Computed values

geikielite (MgTiO3) (R-3), (0001) surface, 13.9 Å film / rigid-ion Morse (force field) / surface formation energy: 1.09 J/m^2
Ni3LiNa2O6(001) (P-1, no. 2), 18.6-Å-thick slab / r²SCAN / maximum spin magnetic moment on a single atom: 0.864 μ_B